First-principles data

1. Ir(CH$_2$CHCH$_2$)(CH$_2$CCH$_2$) adsorbed on Si-terminated IrSi(011) (axes b < a < c) with 15.3 Si per nm² adsorbed beforehand, in-plane cell area 1.57 nm²: r2SCAN+rVV10//rev-vdW-DF2 (remark: the same calculation in rev-vdW-DF2 missed its lab check on clean surfaces; the surface itself rearranges; the layer is metastable; it binds differently on the clean surface) change in adsorption energy from the clean surface (positive if weaker) -0.54 eV
2. Si$_{0.5}$Ge$_{0.5}$(100)-(2×1) slab with every dimer atom bonded to a single F, etch step F2(g) → F (on a further Si and a further Ge) + F (on the site's own Ge), with the surface's Si-Ge parted (the first reaction of F2 near the Ge-Ge back bond of (*Ge)GeF3; once the site has reacted with 2 F2), surface area of 1.22 nm² per cell: HSE06-D3(BJ)//r2SCAN+rVV10 (remark: r2SCAN+rVV10 missed its lab check on barriers; a lower path may exist; another bond may react more easily; one random arrangement of the alloy; the saddle may be that of another motion) activation barrier (from the adsorbed state) 0.07 eV, transition-state energy (relative to the separated reactants) 0.03 eV, reverse barrier 5.80 eV, overall barrier (largest rise from any state to a later one) 0.07 eV